Simulation summary

otherwise H-saturated Si(110), reaction SiHCl(g) → SiHCl* (addition to dangling bonds; the Si atom bridges the two sites) at two bonded surface atoms (bare Ge and bare Ge), 1.25 nm² simulation cell; r²SCAN+rVV10 (remark: not checked against measurements); E_rxn (product vs. separated reactants) -2.59 eV
β-phase Si3N4(0001) with surface group densities of 6.0 nm⁻² (NH2) and 6.0 nm⁻² (NH), reaction N-H* + HfI4 → N-HfI3* + HI (first ligand exchange), 1.50 nm² simulation cell; r²SCAN+rVV10 (remark: not checked against measurements); net reaction energy including product desorption, from separated reactants to separated products -0.33 eV; energy change from the separated reactants to the separated products, at the energetically preferred site found -1.02 eV; reaction energy to the adsorbed product state, referenced to the separated reactants, before desorption -1.01 eV; desorption energy of the volatile product 0.68 eV
(110) surface of RuAl with 1.0 terrace Cl per nm², etch step *AlCl + *Cl → AlCl2(g) (the Al is an adatom, and takes Cl from the terrace), in-plane supercell area: 1.00 nm2; rev-vdW-DF2//r²SCAN+rVV10 (remark: not checked against measurements; its electronic state is in doubt; r2SCAN+rVV10's magnetism here may be an artefact); reaction energy excluding product desorption 0.27 eV
AlN in the amorphous state, reaction Al-N + H2 → Al-H + H-N of one molecule with one Al-N bond, for a single typical 1.97 Å bond, target Al 4-fold coordinated by N, leaving N 4-fold by Al at 89°, 107° and 112° to the bond; r²SCAN on r²SCAN+rVV10 geometries (remark: the same calculation in r2SCAN+rVV10 missed its lab check on reaction energies; a learned potential made the glass; other bonds change too; the search is unsure in glasses with a metal); reaction energy relative to the gas-phase molecule and the pristine glass (negative = exothermic) 1.03 eV
bare W(110) surface, reaction MoO2Cl2 → MoOCl2* + O* at a full inhibitor layer of 3-hexyne (bound by hexyne → C6H9* + ½ H2; 3.4 per nm²), 1.48 nm² periodic slab model; r²SCAN+rVV10 (remark: not checked against measurements); ΔE, separated reactants → adsorbed products -3.28 eV
clean TiN (100) facet, reaction MoO2Cl2 → MoO2Cl* + Cl* at a full inhibitor layer of hexanethiol (bound by HexSH → C6H13S* + ½ H2; 5.6 per nm²), 1.78 nm² periodic slab model; rev-vdW-DF2//r²SCAN+rVV10 (remark: not checked against measurements; other bonds change too; the inhibitors move aside, over an unknown barrier); ΔE, separated reactants → adsorbed products -0.98 eV
a-HfO2 (6.7 OH/nm²), reaction O-H* + Hf(NMe2)4 → O-Hf(NMe2)3* + HNMe2 (Hf(NMe2)4 = tetrakis(dimethylamido)hafnium) at a full inhibitor layer of hexamethyldisilazane (bound by SiMe3(NHSiMe3) + H* → SiC3H9* + SiC3H11N; 2.5 per nm²), 1.19 nm² periodic slab model; rev-vdW-DF2//r²SCAN+rVV10 (remark: not checked against measurements; a surface atom is drawn up, over an unknown barrier; one patch of a glass that a learned potential made); ΔE, separated reactants → adsorbed products -0.38 eV; net reaction energy with reactants and products at infinite separation -0.01 eV
the reaction CHCHCHCHCC* → CCHCHCHCC* + H* on Cu(111); optB88-vdW//rev-vdW-DF2 (remark: not checked against measurements); reaction energy E_rxn, non-interacting separate adsorbates 0.20 eV